First-principles data

Calculations on the asymmetric 61.9° grain boundary (1 -5 5)/(-7 -1 1) (Σ17) in L12 Al3Lu with LAK + Landauer transport (remark: the same calculation in r2SCAN missed its lab check on pure metals' clean boundaries; may depend on the cell's size) yield a resistance-area product of 1.78 fΩ m², an average electron reflection coefficient, incident from the (1 -5 5) grain of 49.9 %, an average electron reflection coefficient, incident from the (-7 -1 1) grain of 50.4 % and a Landauer conductance per unit area of 0.2818 ×10¹⁵ S/m².
Calculations on gaseous NbF4(NCO)⁻ (doublet, anion of: tetrafluoro(isocyanato)niobium) with ωB97X-D3(BJ) yield a highest F Hirshfeld spin population of 0.05 and a Hirshfeld spin population on the isocyanato ligand of 0.07.
Calculations on a Zn atom (bonded to 4 O; 3.04 Å from the defect) at interstitial H (charge -1; as H on metal; nearest metals Ga at 1.6 Å, In at 2.2 Å, Ga at 3.0 Å, Zn at 3.0 Å and Ga at 3.3 Å) in amorphous In-Ga-Zn oxide (In:Ga:Zn = 2:3:1) with HSE06 on r²SCAN geometries (remark: such values missed their lab check; a learned potential made the glass; usually not the lowest form at this charge; includes a lasting rearrangement of the glass) yield a ⁶⁷Zn quadrupole coupling C_Q (eQV_zz/h) of 23.1 MHz.
With r²SCAN, we obtain for an unsupported nanowire of diameter 0.98 nm with its axis along [110], made of cubic IrAl (space group Pm-3m, No. 221) (Al12Ir12 per period, 24 atoms in total) (remark: this method missed its lab check on elements' work functions) a work function of 4.50 eV.
With r²SCAN-D4//ωB97X-D3(BJ), we obtain for I-atom loss on electron ionization of gaseous TaCl3I (products: TaCl3⁺ + I + 2 e⁻) (remark: not checked against measurements) a thermodynamic threshold (T = 0 K) of 10.48 eV.
Calculations on Ru(tmm)(CO)3 adsorbed on Al-terminated RuAl(100) (tmm: trimethylenemethane) with rev-vdW-DF2 (remark: this method missed its lab check on binding energies) yield a harmonic Gibbs free energy of adsorption at 10 Pa and 200 °C of -0.18 eV, a harmonic Gibbs free energy of adsorption at 10 Pa and 300 °C of 0.11 eV and a harmonic Gibbs free energy of adsorption at 10 Pa and 400 °C of 0.39 eV.
With B2GP-PLYP-D3(BJ)//ωB97X-D3(BJ), we obtain for the gas-phase dissociative electron attachment e⁻ + 1-C4H8 → CH2CHCH2CH2 + H⁻ (parent molecule: 1-butene) (remark: not checked against measurements) a thermodynamic threshold (T = 0 K) of 3.69 eV.
With LC-ωPBE-D3(BJ)/SMD//B3LYP-D4, we obtain for the aqueous cleavage of the Si-Si bond of Si(GeH3)(SiH3)(OH)-SiH3 (a cluster model of SiGe) by HF2⁻ (3 further explicit waters, etchant at 1 mol/L, associative path) (remark: this method missed its lab check; the change with temperature is unreliable; rough, as its top isn't a saddle) a decadic logarithm of the Eyring–Polanyi rate per bond in s⁻¹ at 80 °C with etchant at 1 mol dm⁻³ of -2.5.
With optB88-vdW//rev-vdW-DF2, we obtain for Co(CO)3(NO) on Si-terminated CoSi2(111) (remark: the same calculation in rev-vdW-DF2 missed its lab check) a ΔE_ads (negative for stable adsorption) of -0.52 eV and a formation energy with Co(s), CH4(g), H2O(g), NH3(g) and H2(g) as reference species of 7.72 eV.
Calculations on the reaction TaNCl* → TaN* + Cl* on N-terminated ε-TaN(10-11) with RPBE//rev-vdW-DF2 (remark: this method puts whole depositions too far uphill) yield a ΔrE for separately adsorbed species of 0.31 eV.
Calculations on an As-on-O substitution in zircon (ZrSiO4) with HSE06 (remark: the host's gap may be too narrow; not checked against measurements) yield a transition level (+3/+1) above Ev of 2.79 eV, a transition level (+3/+1) below Ec of 3.66 eV, a donor level (+1/0) above Ev of 3.36 eV, a donor level (+1/0) below Ec of 3.09 eV, an acceptor level (0/-1) above Ev of 4.16 eV and an acceptor level (0/-1) below Ec of 2.29 eV.
With r²SCAN, we obtain for a regular As-As bond with added 2 H near the interface of Al2O3 on As-terminated In0.5Ga0.5As(001) (1.2 Å into the In0.5Ga0.5As from interface 1, the upper As-terminated (001) face of In0.5Ga0.5As against Al2O3) (remark: one site in one model; includes a wider rearrangement of the stack; the same calculation in HSE06 missed its lab check) a thermodynamic charge transition level ε(+2/0) referenced to the In0.5Ga0.5As valence band maximum of 0.15 eV.